baddeleyite-type HfO2, complex formed by an interstitial H atom and a F-on-O substitution, on the O site with 3 Hf neighbours at a mean 2.08 Å, net spin 0 μB at charge +2 and 1 μB at charge +1; HSE06 + one-dimensional multiphonon theory (remark: one charge is never the lowest (negative U); the pair isn't bound at some charges; from an extrapolated curve; near or past the s-wave limit, so it only shows fast capture; such values missed their lab check badly, and real capture can be far faster); electron capture cross section by direct multiphonon emission at room temperature for the defect in charge state +2: 2.8e-13 cm²; electron capture cross section by direct multiphonon emission at 150 K for the defect in charge state +2: 2.8e-13 cm²; electron capture cross section by direct multiphonon emission at 450 K for the defect in charge state +2: 2.8e-13 cm²; electron capture coefficient C_n at room temperature by direct multiphonon capture, initial charge state +2: 2.6e-06 cm³/s; activation energy of the electron capture cross-section near 300 K, charge state +2: 0.00 eV
GaN, interstitial W atom, net spin 1 μB at charge +3 and 2 μB at charge +2, in a metastable form at charge +2; r2SCAN + one-dimensional multiphonon theory with HSE06 coupling (remark: from an extrapolated curve; near or past the s-wave limit, so it only shows fast capture; depends on where the coupling is taken; such values missed their lab check badly, and real capture can be far faster); electron capture cross section by direct multiphonon emission at room temperature for the defect in charge state +3: 8.2e-13 cm²
β-Si3N4 in No. 176, complex formed by an interstitial H atom and a B-on-Si substitution, net spin 1 μB at charge -1 and 0 μB at charge -2, in a metastable form at charge -2; HSE06 + one-dimensional multiphonon theory (remark: one charge is never the lowest (negative U); it has rearranged away from the named sites; the pair isn't bound at some charges; one vibration describes it poorly; depends on where the coupling is taken; such values missed their lab check badly, and real capture can be far faster); electron capture cross section by direct multiphonon emission at room temperature for the defect in charge state -1: 4.6e-20 cm²; electron capture cross section by direct multiphonon emission at 150 K for the defect in charge state -1: 5.7e-21 cm²; electron capture cross section by direct multiphonon emission at 450 K for the defect in charge state -1: 1.5e-19 cm²; electron capture coefficient C_n at room temperature by direct multiphonon capture, initial charge state -1: 6.4e-13 cm³/s; activation energy of the electron capture cross-section near 300 K, charge state -1: 0.07 eV
diamond cubic Si in Fd-3m, C on Si's site next to interstitial Cu, net spin 1 μB at charge 0 and 0 μB at charge -1, in a metastable form at charge 0; HISS + one-dimensional multiphonon theory with HSE06 coupling (remark: one charge is never the lowest (negative U); the pair isn't bound at some charges; one vibration describes it poorly; such values missed their lab check badly, and real capture can be far faster); electron capture cross section by direct multiphonon emission at room temperature for the defect in charge state 0: 2e-14 cm²
monoclinic InGaZnO4 in No. 10, N-on-O substitution, with its cations ordered, on the O site with 2 Ga + 2 Zn neighbours at a mean 1.99 Å, net spin 2 μB at charge +1 and 1 μB at charge 0, in a metastable form at charge 0; HSE06 + one-dimensional multiphonon theory (remark: one charge is never the lowest (negative U); from an extrapolated curve; such values missed their lab check badly, and real capture can be far faster); direct multiphonon hole capture cross-section at room temperature, charge state 0: 3.5e-15 cm²; direct multiphonon hole capture cross-section at 150 K, charge state 0: 5.4e-15 cm²; direct multiphonon hole capture cross-section at 450 K, charge state 0: 2.6e-15 cm²; C_p (300 K, direct multiphonon capture, defect charge q = 0 before capture): 2.9e-08 cm³/s; E_a(σ_p) near 300 K, q = 0 before capture: -0.02 eV
4H-SiC, complex formed by a C vacancy and a Cl-on-C substitution, on the hexagonal site of C and the hexagonal site of C, net spin 1 μB at charge +2 and 0 μB at charge +1, in a metastable form at charge +2; r2SCAN + one-dimensional multiphonon theory with HSE06 coupling (remark: such values missed their lab check badly, and real capture can be far faster); direct multiphonon hole capture cross-section at room temperature, charge state +1: 1.7e-18 cm²
alpha-quartz SiO2 in No. 154, Y-on-Si substitution, net spin 2 μB at charge +1 and 1 μB at charge 0; DD-r2SCAN + one-dimensional multiphonon theory with HSE06 coupling (remark: it has rearranged away from the named sites; the same atoms are lower as another defect; from an extrapolated curve; other routes probably dominate; such values missed their lab check badly, and real capture can be far faster); direct multiphonon hole capture cross-section at room temperature, charge state 0: 1e-17 cm²
sapphire (Al2O3), interstitial Ir atom, net spin 0 μB at charge +3 and 1 μB at charge +2, in a metastable form at charge +3; HSE06 + one-dimensional multiphonon theory (remark: the same atoms are lower as another defect; from an extrapolated curve; other routes probably dominate; such values missed their lab check badly, and real capture can be far faster); electron capture cross section by direct multiphonon emission at room temperature for the defect in charge state +3: 1.7e-17 cm²; electron capture cross section by direct multiphonon emission at 150 K for the defect in charge state +3: 1.8e-17 cm²; electron capture cross section by direct multiphonon emission at 450 K for the defect in charge state +3: 3.4e-17 cm²; electron capture coefficient C_n at room temperature by direct multiphonon capture, initial charge state +3: 3.1e-10 cm³/s; activation energy of the electron capture cross-section near 300 K, charge state +3: 0.03 eV